Q: What does HSE06 give for cubic ReO3 (Pm-3m) (+1.5% uniaxial strain parallel to [111])?
A: The theoretical Eg is 0.0 eV.
When unstrained ReO3 (Pm-3m) is measured, the band gap is 0 eV (metallic, no gap).

Task: estimate the r2SCAN+D3(BJ) result for Hf2ZrSeTe5 (P3m1) (under an applied pressure of 2 GPa).
Answer: cell parameter a 3.881 Å, unit cell dimension c 19.34 Å, mass per unit volume 7.665 g cm⁻³, mean nearest-neighbour distance 2.822 Å, minimum first-shell distance around Se 2.667 Å and d_max from Se to its first coordination shell 2.667 Å

Q: What does PBEsol give for ZrCuPdAl (F-43m)?
A: The cell volume per atom is 16 Å³ per atom.

Task: estimate the r2SCAN result for CdTi2C (R3m).
Answer: lowest ω_opt(Γ) (< 0 if imaginary) 85.10 cm-1

Q: What does HSE06 give for TiRh4Zn2Mg (P4/mmm)?
A: The average DOS within approximately ±0.2 eV of the Fermi level is 0.285 states/eV per atom.

Task: estimate the MS-PBEl result for MgFeNi2C (P4/mmm) (-1.5% uniaxial strain parallel to [100]).
Answer: average DOS within approximately ±0.2 eV of the Fermi level 0.630 states/eV per atom, spin polarization around the Fermi energy 42.01 % and maximum site-projected spin moment 1.824 μ_B

Q: What does WC give for ZrNbCGe (P-3m1)?
A: The average DOS within approximately ±0.2 eV of the Fermi level is 0.387 states/eV per atom.

Task: estimate the PET-OMAD-S (machine-learned potential) result for ZrCu2Ga (Fm-3m).
Answer: formation energy from the elements -0.3 eV atom⁻¹